Computed values

[vdW-DF2] atomic N adsorbed on clean Ru(0001), coverage 0.99 per nm² (remark: the same calculation in r2SCAN+rVV10 missed its lab check): adsorption energy (negative if bound) = -5.89 eV, adsorption energy (against half a free N2 molecule) = -0.77 eV
[r2SCAN+rVV10] HBr on OH/H-terminated Si(100)-(2×1), one of each per dimer, with the OH groups all on one side of the dimer row, coverage 0.85 per nm², intact (remark: at best metastable, as a reacted form is lower in r2SCAN+rVV10): deformation energy of the surface = 0.10 eV, deformation energy of the adsorbate = 0.15 eV, interaction energy of the deformed adsorbate and surface = -0.76 eV, nonlocal dispersion term of the adsorption energy = -0.12 eV, zero-point energy change on adsorption = 0.03 eV, highest harmonic wavenumber of the adsorbate = 1381 cm-1
[r2SCAN meta-GGA] rutile SnO2, defect pair of a substitutional Sb impurity at the Sn site and a substitutional N impurity at the O site, charge 0, atom: Sb with 1 N at 1.96 Å and 5 O at 2.03 Å, part of the defect: Bader charge of Sb (ground state) = 2.95 e
[HSE06 on r2SCAN+rVV10 geometries] vacuum-separated Hf0.5Zr0.5O2 (101) slab containing 3 cation planes and constructed from the tetragonal structure (space group P42/nmc), indexed on a 3.6 × 3.6 × 5.2 Å cell, Hf and Zr in alternate planes, with 4 H2O taken up on each face per 45 Å² cell (remark: this method missed its lab check; it may have no barrier to the lower form; sensitive to the arrangement of H; only metastable; the k-mesh can miss a band edge): ionisation energy (from the bulk band edge, face with the higher vacuum level) = 6.55 eV, ionisation energy (from the bulk band edge, face with the lower vacuum level) = 6.51 eV
[B2GP-PLYP-D3(BJ)//ωB97X-D3(BJ)] reaction Co(SiH3)(CO)(g) + e⁻ → Co(SiH3)⁻(g) + CO(g) (remark: not checked against measurements; a ground state's spin is unsure; an electronic state is unsure): thermochemical threshold energy at 0 K = 1.33 eV
[r2SCAN+rVV10] amorphous HfO2 film surface with an areal OH density of 6.7/nm², inhibitor layer of butyl(dimethylamino)dimethylsilane (bound by SiMe2(nBu)(NMe2) + H* → SiC6H15* + C2H7N), 1.19 nm² cell, 0.8 molecules per nm² (remark: one patch of a glass that a learned potential made): mean length of the Si-O bonds to the surface = 1.63 Å, mean Bader charge of a molecule's largest adsorbed fragment = 0.82 e, change in the cell's dipole moment from the uninhibited surface (positive if its positive end points outward) = -0.04 e Å
[r2SCAN meta-GGA] InGaZnO4 in the amorphous phase, O atom (bonded to 1 In, 2 Ga and 1 Zn; 3.98 Å from the defect) at interstitial H (charge -1; as a hydroxyl; nearest metals Ga at 2.4 Å, In at 2.6 Å, Ga at 2.7 Å, Zn at 2.8 Å and In at 3.3 Å) (remark: such values missed their lab check; a learned potential made the glass; it may ionize in a larger cell; metals trap two of the electrons, and in HSE06 such forms are almost never as stable as charge +1): quadrupole coupling C_Q of ¹⁷O = -4.37 MHz, field-gradient asymmetry η = 0.86
[transition-state theory on r2SCAN+rVV10] a-Al2O3 (7.2 OH/nm²) after the reaction O-H* + Ru(tmm)(CO)3 → O-Ru(CO)3(tmm·H)*, reaction Ru(CO)3(tmm·H)* + H2 → Ru(CO)2(tmm·H)(H2)* + CO, 1.11 nm² cell, gas at 10 Pa (remark: not checked against measurements; a higher saddle may lie on the way; a lower path may exist; one patch of a glass that a learned potential made; the ligand could probably leave far faster unaided; the precursor's own reaction is doubtful; the saddle covers only part of the step; the saddle may be that of another motion; the slab has a lower form; with estimated vibrations): Arrhenius activation energy of the reaction from the adsorbed state (250 °C) = 1.51 eV, log10 of the prefactor of the reaction from the adsorbed state in s⁻¹ (250 °C) = 14.4, log10 of the rate constant of the reaction from the adsorbed state in s⁻¹ (250 °C) = -0.2, log10 of the reverse rate constant in s⁻¹ (250 °C) = 9.4, log10 of the reaction probability per collision (250 °C) = -13.0
[BEEF-vdW on rev-vdW-DF2 geometries] clean Cu(100) single-crystal surface, ordered monolayer of the thiol C12H10S (R-SH → RS* + ½ H2, R = biphenyl-4-yl) (remark: this kind of calculation missed its lab check; without the metal adatoms that real thiolates bind): packing density with the lowest energy per molecule (out of 3.94, 4.51 and 5.26) = 3.94 molecules/nm²
[harmonic transition-state theory on optB88-vdW//rev-vdW-DF2] reaction NH* → H* + N* on Si-terminated ZrSi2(021) (axes c < a < b) (remark: the same calculation in rev-vdW-DF2 missed its lab check on barriers): log10 of the forward rate constant in s⁻¹ (200 °C) = -0.8, log10 of the forward rate constant in s⁻¹ (300 °C) = 1.7, log10 of the forward rate constant in s⁻¹ (400 °C) = 3.4, log10 of the backward rate constant in s⁻¹ (300 °C, per site at unit coverages) = 1.2
[r2SCAN+rVV10//rev-vdW-DF2] SiF3I adsorbed on the Si-terminated NbSi2(10-12) surface (remark: the same calculation in rev-vdW-DF2 missed its lab check): adsorption energy (negative if bound) = -0.36 eV, formation energy (against HF(g), SiH4(g), HI(g) and H2(g)) = -5.10 eV
[rev-vdW-DF2] SiF3CH3 adsorbed on Si-terminated hexagonal MoSi2(10-11) (remark: this method missed its lab check on binding energies): harmonic free energy of adsorption at 10 Pa (200 °C) = 0.82 eV, harmonic free energy of adsorption at 10 Pa (300 °C) = 1.04 eV, harmonic free energy of adsorption at 10 Pa (400 °C) = 1.26 eV
[rev-vdW-DF2] Co(CO)2 adsorbed on the Al/Co termination of CoAl(110): net Bader charge on the adsorbate = -1.17 e, work function change on adsorption (one adsorbate per 0.91 nm²) = 0.27 eV, highest harmonic wavenumber of the adsorbate = 1762 cm-1
[TASK on r2SCAN geometries] C-substituted Si3Ge (P-4m2, 4.17% of the Si sublattice, dopant concentration 1.5×10²¹ cm⁻³), ordered alloy, periodic array of neutral dopants, site beside 4 Si, at the undoped r2SCAN lattice, site symmetry -42m, no spin-orbit coupling (remark: not checked against measurements; another form is close in energy, and other methods may prefer it): shift of the valence band edge on doping (aligned at the host's cores) = -0.010 eV, spectral weight kept by the valence band edge = 93 %, share of the valence band edge on C = 2.7 %, shift of the conduction band edge on doping (aligned at the host's cores) = -0.054 eV, spectral weight kept by the conduction band edge = 98 %, share of the conduction band edge on C = 0.0 %
[r2SCAN meta-GGA] ZnO, substitutional S impurity at the O site, charge 0 (remark: such values missed their lab check, which had only other elements): initial-state Zn 2p binding-energy shift from the perfect crystal (mean over 3 atoms 2.2 Å from the defect's centre) = 0.47 eV, initial-state Zn 2p binding-energy shift from the perfect crystal (one atom 2.3 Å from the defect's centre) = 0.43 eV, initial-state Zn 2p binding-energy shift from the perfect crystal (one atom 3.2 Å from the defect's centre) = 0.06 eV, initial-state Zn 2p binding-energy shift from the perfect crystal (one atom 3.8 Å from the defect's centre) = 0.03 eV
[HSE06 on r2SCAN geometries] amorphous In-Ga oxide (In:Ga = 1:1), O atom (bonded to 2 In and 1 Ga; to 3 In and 1 Ga without the defect; 2.85 Å from the defect) at interstitial H (charge -1; as a hydroxyl; nearest metals Ga at 2.5 Å, In at 2.6 Å, In at 2.8 Å, In at 2.9 Å and In at 3.0 Å) (remark: such values missed their lab check; a learned potential made the glass; metals trap two of the electrons, and in HSE06 such forms are almost never as stable as charge +1; includes a lasting rearrangement of the glass): quadrupole coupling C_Q of ¹⁷O = 5.77 MHz
[r2SCAN+rVV10] 4H hexagonal PbSnO3, stress-free, space group P31c (remark: not checked against measurements; the 4H hexagonal cell's phonons weren't tested): mean bond length of Pb = 2.546 Å, effective coordination number of Pb = 5.5, mean bond length of Sn = 2.068 Å, effective coordination number of Sn = 5.9
[transition-state theory on HSE06-D3(BJ)//r2SCAN+rVV10] amorphous SiO2 film surface with an areal OH density of 4.1/nm², (cyclopentadienyl)trimethoxohafnium adsorbed on a full inhibitor layer of (dimethylamino)trimethylsilane (bound by SiMe3(NMe2) + H* → SiC3H9* + C2H7N; 2.8 per nm²), less one molecule per cell,, 1.45 nm² cell (remark: not checked against measurements; one patch of a glass that a learned potential made; the slab has a lower form; with estimated vibrations): Arrhenius activation energy of molecular desorption (250 °C) = 0.65 eV, log10 of the rate constant of molecular desorption in s⁻¹ (150 °C) = 10.5, log10 of the rate constant of molecular desorption in s⁻¹ (250 °C) = 12.0, log10 of the rate constant of molecular desorption in s⁻¹ (350 °C) = 13.0
[transition-state theory on HSE06-D3(BJ)//r2SCAN+rVV10] Si0.5Ge0.5(100)-(2×1) with its dimer atoms each bearing one Cl, etch step Cl2(g) → Cl (held as an anion, near the surface but with no covalent bond to it) + Cl (on the site's own Ge and its neighbour Si), with the surface's Ge-Si (the named bond) parted (the first reaction of Cl2 near the Ge-Si dimer bond of (*Si)2(*SiCl)GeCl), at a site where one Si atom starts bonded to Cl at 2.04, Ge at 2.38, Ge at 2.39, Ge at 2.46 Å, 1.22 nm² cell (remark: r2SCAN+rVV10 missed its lab check on barriers; another bond may react more easily; one random arrangement of the alloy): log10 of the rate of crossing the barrier in s⁻¹ (from the gas at 1 Torr, per free site, 25 °C) = -6.3, log10 of the rate of crossing the barrier in s⁻¹ (from the gas at 1 Torr, per free site, 250 °C) = -2.6, log10 of the rate of crossing the barrier in s⁻¹ (from the gas at 1 Torr, per free site, 600 °C) = -0.4, log10 of the rate constant of crossing the barrier in s⁻¹ (from the adsorbed state, 25 °C) = 0.3, log10 of the rate constant of crossing the barrier in s⁻¹ (from the adsorbed state, 250 °C) = 5.2
[rev-vdW-DF2] cyclo-CCCHCHCHCH adsorbed on Mo(111): shortest bond from adsorbate C to surface Mo = 2.23 Å, longest C-C bond length within the adsorbate = 1.49 Å
[HSE06 on r2SCAN+rVV10 geometries] slab model of the orthorhombic Pca21 ZrO2 (011) surface (free-standing, 5 cation layers), polar axis c, bare (remark: not checked against measurements; it may have no barrier to the lower form; only metastable; the k-mesh can miss a band edge): electron affinity (from the bulk band edge, polarization's positive face) = 0.68 eV, electron affinity (from the bulk band edge, polarization's negative face) = 2.11 eV
[PBE0-D3(BJ)//ωB97X-D3(BJ)] vapor-phase elimination of atomic H from Ta(O)H to give TaO (remark: not checked against measurements; a ground state's spin is unsure): bond dissociation energy at 0 K = 2.66 eV
[HSE06 on r2SCAN+rVV10 geometries] rock salt GaN with Mg on 4.17% of the cation sites and O on 4.17% of the anion sites, stress-free, one quasi-random Ga46Mg2N46O2 cell (remark: this method missed its lab check): calculated band gap (counting any defect levels) = 2.00 eV
[HSE06 ΔSCF on r2SCAN+rVV10 geometries] gaseous trimethoxyphosphine (P(OMe)3), O atom (bonded to C and P; one of 3 alike), isolated molecule: core-level O 1s binding energy (from the vacuum level, calibrated to one measured line) = 538.19 eV, core-level O 1s binding-energy shift (relative to O bonded to 2 H in gaseous H2O) = -1.71 eV
[r2SCAN meta-GGA] amorphous In-Ga-Zn-O (In:Ga:Zn = 4:1:1), O atom (bonded to 3 In and 1 Zn; to 3 In without the defect; 2.84 Å from the defect) at an O vacancy holding one H (charge -1; as H on metal; the missing O was bonded to 3 In and 1 Ga; nearest metals In at 1.6 Å, In at 1.7 Å, In at 2.5 Å, In at 3.3 Å and In at 3.4 Å) (remark: not checked against measurements; a learned potential made the glass; it may ionize in a larger cell; metals trap two of the electrons, and in HSE06 such forms are almost never as stable as charge +1; without the cell's charged background, about 0.2 eV higher per unit of positive charge; with the core hole its sign may differ): initial-state O 1s binding-energy shift (relative to its element's mean in the defect-free film) = -0.31 eV, initial-state O 1s binding-energy shift (relative to the same atom without the defect) = 0.38 eV
[ωB97M-V without VV10//ωB97X-D3(BJ)] gaseous HfCl4(thf), name: tetrachloro(tetrahydrofuran)hafnium: dipole moment = 7.12 D
[ωB97M-V//ωB97X-D3(BJ)] gas-phase dissociative electron attachment e⁻ + InMe3(NHMe2) → InMe2(NHMe2) + CH3⁻ (remark: not checked against measurements): thermochemical threshold energy at 0 K = 2.83 eV
[rev-vdW-DF2] reaction Co(CO)4(gas) + 4 SiH3Cl(gas) ⟶ CoSi2(solid) + 2 SiCl2(gas) + 4 CO(gas) + 6 H2(gas) (remark: this method missed its lab check, putting depositions too far uphill): electronic reaction energy = 3.19 eV, reaction free energy with each gas at 1 bar (200 °C) = -1.30 eV, reaction free energy with each gas at 1 bar (300 °C) = -2.14 eV, reaction free energy with each gas at 1 bar (400 °C) = -2.98 eV
[DFT (PBEsol)] Zn substituting for Al at the Σ3 (112)[1-10] symmetric tilt grain boundary in CsCl-type NiAl, 1.24 solute atoms per nm² (remark: not checked against measurements): segregation energy from the same sort of site in bulk NiAl (negative if bound) (most stable site) = -0.19 eV
[rev-vdW-DF2] CHCHCH* → C2H2* + CH* on Si-terminated TaSi2(10-12) (remark: not checked against measurements): reaction energy (each species adsorbed separately) = 0.25 eV
[optB88-vdW//rev-vdW-DF2] adlayer of atomic Si on Si-terminated TiSi(210) (axes b < c < a), 0.97 nm² cell (remark: not checked against measurements; lies above a mixture of thinner and denser layers in rev-vdW-DF2): mean formation energy per adsorbate (4.1 per nm², against SiH4(g) and H2(g)) = -0.10 eV, mean formation energy per adsorbate (6.2 per nm², against SiH4(g) and H2(g)) = -0.06 eV, mean formation energy per adsorbate (8.2 per nm², against SiH4(g) and H2(g)) = -0.05 eV, mean formation energy per adsorbate (10.3 per nm², against SiH4(g) and H2(g)) = -0.11 eV, mean formation energy per adsorbate (12.3 per nm², against SiH4(g) and H2(g)) = -0.11 eV
[r2SCAN meta-GGA] tetragonal MoSi2(110)/TiN(111) CSL heterointerface (N-terminated TiN) with interstitial H, one solute atom per 0.71 nm², matched at 4:9 surface cells, rotated by 0.1°, TiN strained by 0.9% and 0.6% (remark: this method missed its lab check; an idealized interface, with no sites tried inside the TiN; the fracture surfaces are metastable): Rice-Wang change in the work of separation per solute atom (negative if embrittling) (solute on the TiN fracture surface) = -1.19 eV, change in the work of separation per area (solute on the TiN fracture surface) = -0.27 J/m²